First-principles data

Within r2SCAN meta-GGA, interstitial N near the interface of SiO2 on Si(001) (model 2) (1.3 Å into the Si from interface 1, bonded to 3 Si at charge +1, bonded to 3 Si at charge -1) (remark: one site in one model; includes a wider rearrangement of the stack; the defect moves or rebonds away from this site; the same calculation in HSE06 missed its lab check) is found to have a +1/-1 CTL with respect to the VBM of Si of 0.55 eV. interstitial B near the interface of HfO2/SiO2 on Si(001) (model 2) (0.0 Å into the amorphous SiO2 from interface 3, the second interface of SiO2 with HfO2, bonded to 2 O at charge +3, bonded to 2 Hf + 1 O at charge -1) was studied in r2SCAN meta-GGA (remark: one site in one model; one charge is only metastable; includes a wider rearrangement of the stack; not converged with the cell's size; its depth differs with its charge; the same calculation in HSE06 missed its lab check), where its +3/+2 CTL with respect to the VBM of Si equals -0.24 eV.